{"compound": "the reaction Rh(acac)(cod)* → Rh(cod)* + acac* on Rh(211) precovered with 4.5 Si per nm²", "system": "1.78 nm² cell, acac: acetylacetonate, cod: 1,5-cyclooctadiene", "method": "optB88-vdW//rev-vdW-DF2", "remark": "the same calculation in rev-vdW-DF2 missed its lab check on clean surfaces' barriers; the clean surface was searched harder than the layer; only an estimate, as no saddle converged; it binds differently on the clean surface", "change in transition-state energy from the clean surface, with both energies relative to the gas [eV]": 0.41}
{"compound": "tetragonal SrTiO₃", "space_group": "#140", "system": "Co_Ti, total spin moment of 3 μB in the 0 charge state and 4 μB in the -1 charge state, with a metastable structure in the 0 charge state", "method": "DD-r2SCAN", "remark": "depends on the cell's size; may include a distortion of the host itself; from an extrapolated curve; such barriers missed their lab check, and real ones can be far lower", "Marcus-theory energy barrier to electron capture, initial charge 0 [eV]": 0.61, "classical thermal barrier for hole capture from the 1D configuration-coordinate model, starting charge state -1 [eV]": 0.03, "ΔEb for h⁺ capture (Marcus), initial charge state -1 [eV]": 0.04}
{"compound": "ZrSiO4", "space_group": "I41/amd", "system": "F on O's site next to a vacancy of O, charge 0, spin 1/2, about Cs symmetry, nucleus: F with 2 Zr at 2.09 to 2.28 Å and 1 Si at 2.33 Å, part of the defect, 2.33 Å from the atom with the most spin", "method": "HSE06", "remark": "this charge is never the stable one; in a test radical the isotropic part was over 25% off the all-electron value", "isotropic ¹⁹F hyperfine coupling constant [MHz]": 393, "anisotropic ¹⁹F hyperfine constant b (A∥ = a + 2b) [MHz]": 46.3}
{"compound": "the first transition state in the aqueous cleavage of the Sc-O bond of ScF2(H2O)-OSc(OH)2(H2O) (a cluster model of Sc2O3) by H2O2 (keeping its O-O bond)", "system": "3 further explicit waters, etchant at 1 mol/L, a path on which the metal first binds the new group; at this point: Sc-O forms", "method": "ωB97M-V/SMD//B3LYP-D4", "Wiberg index of the scissile Sc–O bond to the leaving group": 0.45, "IAO net charge q(Sc) of the central atom [e]": 1.44, "partial charge on the leaving oxygen from intrinsic atomic orbital analysis [e]": -0.85, "Wiberg index for the partially formed Sc-O bond": 0.10}
{"compound": "Si-C bond scission of SiF₃-CH₂F by water in aqueous solution (cluster model of an as-made or plasma-exposed low-k film)", "system": "pure water, 3 explicit water molecules added, associative alternative to the lowest pathway identified", "method": "ωB97M-V/C-PCM//B3LYP-D4", "remark": "this method missed its lab check; rough, as a constrained structure stands in for a saddle", "free energy of activation ΔG_act (25 °C, max. rise from reactants or any prior minimum) [kJ/mol]": 144.4}
{"compound": "SiH3 adsorbed on Si-terminated Mo3Si(110) precovered with 17.7 Si per nm²", "system": "1.35 nm² cell", "method": "rev-vdW-DF2", "remark": "the search may have missed a lower arrangement of the layer", "shortest Si_ads–Si_surf distance [Å]": 2.36, "longest Si-H bond length in the adsorbate [Å]": 1.50}
{"compound": "S at the O site near the interface of a-HfO₂ on ML WS₂", "system": "within a-HfO₂, 6.0 Å beyond interface 1, first shell of 3 Hf", "method": "HSE06+D3(BJ)", "remark": "one site in one model; this method missed its lab check", "isotropic 33S hyperfine splitting constant of the atom bearing the most spin density, in the +1 charge state [MHz]": 40.0}
{"compound": "atomic H on Al–Ni-terminated NiAl(110) in the presence of 11.0 preadsorbed H per nm²", "system": "in-plane cell area 1.64 nm²", "method": "RPBE//rev-vdW-DF2", "remark": "the same calculation in rev-vdW-DF2 missed its lab check on clean surfaces", "formation energy relative to H₂(g) [eV]": 0.10}
{"compound": "low-cristobalite SiO₂(101) carrying 4.9 single (Q³) SiOH groups per 100 Å²", "system": "reaction O-AlCl2* + H2 → O-AlHCl* + HCl (co-reactant's ligand exchange; following O-H* + AlCl3 → O-AlCl2* + HCl; the grafted Al is bonded to one O and one OH of the surface), in-plane supercell area of 1.63 nm²", "method": "RPBE//r2SCAN+rVV10", "remark": "r2SCAN+rVV10 missed its lab check on barriers", "forward barrier from the adsorbed state [eV]": 1.98, "transition-state energy relative to the separated reactants [eV]": 1.98, "reverse energy barrier from the product state before desorption [eV]": 0.74}
{"compound": "Zn₂SnO₄ (P₄₁₂₂) with Si at 6.25% of the Sn positions and a dopant density of 7.7×10^20 cm^-3", "system": "neutral dopants arranged periodically, fixed undoped r2SCAN cell, without spin-orbit interaction", "method": "LAK on r2SCAN geometries", "remark": "not checked against measurements", "folding-corrected conduction band slope dE/dk relative to the undoped band's, at the energy one electron per dopant would fill up to": 0.99, "conduction-band spectral weight after unfolding, at the energy one electron per impurity atom would reach [%]": 99, "fraction of conduction-band weight on silicon at the level one electron per dopant would fill to [%]": 0.4, "fraction of the conduction band on the replaced host atom prior to doping, at the filling level for one electron per dopant [%]": 1.4}
{"compound": "pristine NiSi(010) in the Pnma setting with b as the smallest lattice parameter", "system": "C atom (bonded to 3 H and N; C-N 1.48 Å; one of 2 alike) of intact adsorbed Ta(NMe2)5, areal coverage of 0.44 per square nanometer", "method": "RPBE ΔSCF on r2SCAN+rVV10 geometries", "remark": "its lab check passed, but had no case like this; the thin slab distorts; the surface is metastable, as it has a lower form; at best metastable, as a reacted form is lower", "C 1s BE (vs. EF, one-point calibration to experiment) [eV]": 285.58}
{"compound": "β-Si₃N₄ (0001) surface with NH₂ and NH coverages of 6.0 and 6.0 nm⁻², loaded with 5.3 nm⁻² HCl", "system": "one impact of a neutral 50 eV Ar atom, θ = 0°, aim point 0.1 Å from the topmost Si atom, impact parameters 1.22 Å to H at 4.1 Å above the top and 0.33 Å to H at 3.1 Å above the top, T = 0 K, depth positive below the host's topmost atom and negative above", "method": "r2SCAN molecular dynamics", "remark": "one trajectory, not a mean", "nearest-neighbor distance dNN of the projectile at 24.3 fs [Å]": 1.98, "nearest-neighbor distance dNN of the projectile at 30.1 fs [Å]": 2.08, "nearest-neighbor distance dNN of the projectile at 63.2 fs [Å]": 2.01, "nearest-neighbor distance dNN of the projectile at 150.1 fs [Å]": 2.15, "nearest-neighbor distance dNN of the projectile at 273 fs [Å]": 2.36, "nearest-neighbor distance dNN of the projectile at 379.4 fs [Å]": 3.40}